We ran SCAN+rVV10 on TaMo2SnS8 [P-6m2] and found that its mean density of states in a window of roughly ±0.4 eV centred on EF is 0.210 states/eV per atom.